First-principles data

| crystal | space group | functional | remark | E_form [eV per atom] | measured |
|---|---|---|---|---|---|
| TiIr2 | Cmmm | LDA | doubtful: it includes the strain energy of another functional's geometry | -0.77 | - |
| tetragonal gold antimonide Au₈Sb | I4/mmm | r2SCAN | - | 0.06 | - |
| monoclinic CaH₄O₂Cl₂ | C2/m | PBEsol | - | -1.57 | CaH4O2Cl2 (Pbcn): formation enthalpy -1389 kJ/mol |
| Ta5Mn | Cmmm | mBEEF | doubtful: it includes the strain energy of another functional's geometry | 0.04 | - |
| monoclinic Bi₄S₅Se | C2/m | PBEsol | - | -0.31 | - |
| tetragonal intermetallic TaPd₅Al₄ | P4/mmm | rev-vdW-DF2 | doubtful: it includes the strain energy of another functional's geometry | -0.74 | - |
| tetragonal cesium silver bromide Cs₅AgBr₄ | I4/mmm | PBEsol | - | -1.47 | - |
| Sc3TiN4 | Pm-3m | PET-OMat-S (machine-learned potential) | - | -1.90 | - |
| orthorhombic titanium tantalum silicide Ti₂TaSi₆ | C222 | HSE06 | doubtful: it includes the strain energy of another functional's geometry | -0.58 | - |
| orthorhombic Al₃Mo₄SiGe₄ | Imm2 | PBEsol | - | -0.29 | - |
| PdPtPTe3 | C2/m | r2SCAN | - | -0.26 | - |
| orthorhombic AlNb₆Si₂C₃ | Cmcm | r2SCAN | - | -0.62 | - |
| HfS2Cl2 | C2/m | r2SCAN | doubtful: it includes the strain energy of another functional's geometry | -1.60 | - |
| trigonal PbSrK₂Ge₂O₇ | P3 | PBEsol | - | -1.87 | - |
| tetragonal intermetallic NbRhPtCu | I4̄m2 | r2SCAN+D3(BJ)+SOC | doubtful: it includes the strain energy of another functional's geometry | -0.54 | - |
| SrCaY4O8 | F-43m | PBEsol | - | -3.43 | - |
| tetragonal intermetallic Fe₂CoPt₂Ni | P4mm | HSE06 | doubtful: it includes the strain energy of another functional's geometry | -0.36 | - |
| TiSn2S2SeTe3 | P1 | HSE06+D3(BJ) | doubtful: it includes the strain energy of another functional's geometry | -0.50 | - |
| monoclinic intermetallic Nb₂Rh₅Pt₅ | C2/m | PBEsol | - | -0.45 | - |
| tetragonal strontium titanium nickel arsenide SrTiNiAs₂ | I4̄m2 | SevenNet-0 (machine-learned potential) | - | -0.86 | - |
| tetragonal intermetallic Mn₂Au₁₀AlIn | I4/mmm | MACE-MPA-0 (machine-learned potential) | - | -0.09 | - |
| monoclinic intermetallic SrCaRu₄Ga₁₀ | C2/m | PBEsol | - | -0.33 | - |
| orthorhombic tungsten arsenide WAs | Cmcm | vdW-DF-C09 | doubtful: it includes the strain energy of another functional's geometry | 0.24 | - |
| monoclinic Pd₃Te₂Se₂ | Cm | HSE06 | - | -0.38 | - |
| monoclinic calcium ruthenium silicide Ca₂RuSi₂ | C2/m | PET-OMAD-S (machine-learned potential) | - | -0.60 | - |
| TiAlBrCl5 | P1 | HSE06 | doubtful: it includes the strain energy of another functional's geometry | -1.58 | - |
| monoclinic TiZr₂S₄Se₂ | Cm | LDA | doubtful: it includes the strain energy of another functional's geometry | -1.45 | - |
| monoclinic intermetallic Au₂Ag₃ | C2/m | PBEsol | - | -0.05 | - |
| Ba6PN2 | C2/m | HSE06 | doubtful: it includes the strain energy of another functional's geometry | -0.57 | - |
| tetragonal intermetallic Pt₅Zn | P4/mmm | optB88-vdW | doubtful: it includes the strain energy of another functional's geometry | -0.17 | - |
| trigonal intermetallic PtNiAl₃ | P3m1 | PET-OMat-S (machine-learned potential) | - | -0.79 | - |
| GaAlSb2 | C222 | N12 | - | 0.01 | - |